Task: estimate the HSE06+D3(BJ) result for a Ge-on-Te substitution (Ge$_\text{Te}$) (next to 1 Ti and 2 Zr) in ordered Zr$_{0.5}$Ti$_{0.5}$Te$_{2}$ (No. 10) (1 in 16) (remark: doubtful: it includes the strain energy of another functional's geometry).
Answer: ΔE$_{sub}$ 2.4 eV

Task: estimate the sX-LDA result for a nanosheet of HfNAt (No. 59) (1 layer).
Answer: calculated smallest valence-to-conduction band gap at the same k-point 1.602 eV

Q: What does MACE-MPA-0 (machine-learned potential) give for InGa3Se4 (Pm-3m)?
A: The Voigt–Reuss–Hill shear modulus is 25.55 GPa, the VRH Young's modulus is 66.28 GPa, the highest Γ-point phonon frequency of the simulation cell is 151.8 cm-1, the alloy formation enthalpy from the Fm$\bar{3}$m parent compounds InSe and GaSe is 8.646 meV/atom and the ν$_{H}$ is 0.297.

Task: estimate the DFT-r2SCAN result for neutral Se on the S site (Se$_\text{S}$) in ordered Hf$_{2}$Se$_{0.5}$S$_{0.5}$ (No. 187) (24-atom cell, from the pure elements).
Answer: E$_{f}$ 0.8 eV

Q: What does DFT-PBEsol give for Zn substituting for Pt (site 3 of 4) in MoPt9In2 (P4/mmm) (1 in 18)?
A: The N(E) within ~0.4 eV of E$_{F}$ is 0.584 states/eV per atom.

Task: estimate the DFT-PBEsol result for Ni$_{2}$In$_{3}$ (No. 164).
Answer: N(E) within ~0.4 eV of E$_{F}$ 0.339 states/eV per atom

Task: estimate the DFT-r2SCAN result for the (010) surface plane of Zr$_{2}$Ti$_{3}$RuN$_{6}$ (No. 12) (9.2 Å film).
Answer: surface formation energy 2.5 J/m2

Q: What does DFT-PBEsol give for Ag$_{5}$In (No. 189)?
A: The N(E) within ~0.4 eV of E$_{F}$ is 0.277 states/eV per atom.

Q: What does r2SCAN+rVV10 give for the (110) surface plane of NbRhCuIn (No. 216) (11.1 Å film)?
A: The E$_{vac}$ − E$_{F}$ is 4.5 eV.

Q: What does DFT-r2SCAN give for Mg3RhAg (Cmcm)?
A: The N(E) within ~0.4 eV of E$_{F}$ is 0.370 states/eV per atom.

Task: estimate the r2SCAN+rVV10 result for neutral Br on the Te site (Br$_\text{Te}$) in CoTeBr (No. 59) (24-atom cell, from the pure elements) (remark: doubtful).
Answer: E$_{f}$ -0.3 eV

Q: What does DFT-HSE06 give for CoCl3 (R-3) (remark: doubtful: it includes the strain energy of another functional's geometry)?
A: The formation energy from the elements is -0.8 eV/atom.

Task: estimate the rev-vdW-DF2 result for neutral Mo on the Te site (Mo$_\text{Te}$) in W$_{3}$MoS$_{6}$Te$_{2}$ (No. 187) (36-atom cell) (remark: doubtful: the moment doesn't fit the electron count, so bands are partly filled on this k-mesh).
Answer: net μ$_{spin}$ per cell 1.642 Bohr magnetons and maximum local spin moment 0.739 Bohr magnetons

Task: estimate the mBEEF result for a neutral interstitial Cu atom (Cu$_\text{i}$) in Ga$_{3}$Al$_{3}$P$_{4}$As$_{2}$ (No. 115) (24-atom cell, from the pure elements) (remark: doubtful: it includes the strain energy of another functional's geometry).
Answer: E$_{f}$ 2.1 eV

Q: What does DFT (LDA) give for BaMgGa$_{4}$ (No. 191)?
A: The N(E) within ~0.4 eV of E$_{F}$ is 0.473 states/eV per atom.

Q: What does WC give for a neutral vacancy on the Ru sublattice (V$_\text{Ru}$) in Mg$_{3}$Ru$_{2}$Ga$_{3}$ (No. 189) (24-atom cell)?
A: The N(E) within ~0.4 eV of E$_{F}$ is 0.453 states/eV per atom.

Task: estimate the DFT-r2SCAN result for CaPt$_{3}$Al$_{2}$ (No. 191).
Answer: N(E) within ~0.4 eV of E$_{F}$ 0.274 states/eV per atom

Q: What does DFT-r2SCAN give for a neutral vacancy on the In sublattice (V$_\text{In}$) (site 2 of 7) in In$_{7}$P$_{3}$As$_{4}$ (No. 160) (42-atom cell, from the pure elements)?
A: The E$_{f}$ is 4.0 eV.

Task: estimate the DFT-PBEsol result for the (100) surface of WAg (Cmme) (6.3 Å film).
Answer: E$_{vac}$ − E$_{F}$ 4.3 eV

Task: estimate the optB88-vdW result for a Pb-on-Al substitution (Pb$_\text{Al}$) (next to 6 Al, 2 Cu, 1 Mo and 3 W) in W$_{3}$MoCu$_{2}$Al$_{10}$ (No. 123) (1 in 20) (remark: doubtful: it includes the strain energy of another functional's geometry).
Answer: ΔE$_{sub}$ 2.8 eV

Q: What does DFT-HSE06 give for Zr$_{6}$SiSb$_{2}$ (No. 189)?
A: The N(E) within ~0.2 eV of E$_{F}$ is 0.276 states/eV per atom.

Q: What does r2SCAN+D3(BJ)-ATM give for the (010) surface plane of Nb$_{2}$TiVO$_{8}$ (No. 65) (10.0 Å film)?
A: The N(E) within ~0.2 eV of E$_{F}$ is 0.122 states/eV per atom, the spin polarization near the Fermi level is 98.28 % and the maximum local spin moment is 1.827 Bohr magnetons.

Q: What does DFT-HSE06 give for the (110) surface plane of Mg$_{3}$RhCu$_{2}$ (No. 123) (11.1 Å film)?
A: The calculated VBM–CBM gap is 0.0 eV.

Task: estimate the MS0 result for Sc$_{2}$CrH$_{6}$ (No. 225).
Answer: calculated largest gap near E$_{F}$ 0.864 eV and calculated energy gap between occupied and unoccupied states 0.864 eV

Task: estimate the r2SCAN+SOC result for an Al-on-Pt substitution (Al$_\text{Pt}$) in filled skutterudite BaPt$_{4}$Ge$_{12}$ (1 in 8) (remark: doubtful: it includes the strain energy of another functional's geometry).
Answer: ΔE$_{sub}$ 1.5 eV

Q: What does AM05 give for neutral Sb on the Te site (Sb$_\text{Te}$) in Ba$_{4}$SbTe$_{2}$Br (No. 139) (40-atom cell, from the pure elements) (remark: doubtful: it includes the strain energy of another functional's geometry)?
A: The E$_{f}$ is 2.2 eV.

Q: What does DFT-HSE06 give for Ru$_{2}$NiAl$_{3}$ (No. 123)?
A: The calculated VBM–CBM gap is 0.0 eV.

Task: estimate the rev-vdW-DF2 result for substitutional Pd (Pd$_\text{Ag}$) in hcp Ag (1 in 36).
Answer: N(E) within ~0.4 eV of E$_{F}$ 0.298 states/eV per atom

Q: What does DFT-PBEsol give for Co$_{3}$Ga$_{4}$ (No. 166)?
A: The lowest optical phonon frequency at Γ (imaginary shown as negative) is 104.6 cm-1.

Task: estimate the DFT-HSE06 result for Pb$_{6}$HfO$_{8}$ (No. 225).
Answer: density 9.540 g/cc, mean NN distance 2.353 Å, lattice parameter a 10.26 Å and average distance between Pb and its 6 nearest neighbours 2.590 Å

Task: estimate the revTPSS result for BaFe2Al9 (P6/mmm).
Answer: N(E) within ~0.4 eV of E$_{F}$ 0.589 states/eV per atom

Q: What does DFT-PBEsol give for the (11$\bar{2}$0) surface plane of ZnHfN$_{2}$ (No. 166) (6.6 Å film)?
A: The surface formation energy is 1.3 J/m2.